DFT results

SCAN predicts that ordered Sn<sub>0.5</sub>GeSi<sub>1.5</sub>N<sub>4</sub> (Pm) (at 5 GPa) (remark: doubtful) has a hole mass (harmonic mean over directions) of 1.740 m_e.

PBE+D3 predicts that CaFCl (P6<sub>3</sub>/mmc) (+1.5% axial strain in the [1-100] direction) has a hole mass (harmonic mean over directions) of 1.411 m_e.

rev-vdW-DF2 predicts that ordered W<sub>0.75</sub>Mo<sub>0.25</sub>S<sub>0.5</sub>Se<sub>1.5</sub> (P3m1) ([11-20] axis strained by +2.4%, remaining dimensions unchanged) has a hole mass (harmonic mean over directions) of 0.898 m_e.

r²SCAN predicts that BaB<sub>2</sub>ZrO<sub>6</sub> (R-3) has a hole mass (harmonic mean over directions) of 2.946 m_e.

r²SCAN gives Hf<sub>3</sub>Si<sub>3</sub>N<sub>8</sub> (P-6) a hole mass (harmonic mean over directions) of 3.112 m_e, a shear modulus (Hill average) of 46.31 GPa, a Young's modulus (Hill average) of 127.4 GPa, an elastic constant C11 of 238.2 GPa and an elastic constant C12 of 163.1 GPa.

GGA-PBEsol predicts that ordered Zr<sub>0.5</sub>Ti<sub>0.5</sub>O<sub>2</sub> (Cmmm) has a hole mass (harmonic mean over directions) of 1.990 m_e.

GGA-PBE predicts that Cd<sub>4</sub>SiS<sub>6</sub> (Cc) (sheared by +1.8% between the [010] and [100] axes) has a hole mass (harmonic mean over directions) of 1.045 m_e.

r²SCAN gives ordered Cs<sub>0.5</sub>Li<sub>0.5</sub>TaO<sub>3</sub> (R3m) a hole mass (harmonic mean over directions) of 1.616 m_e.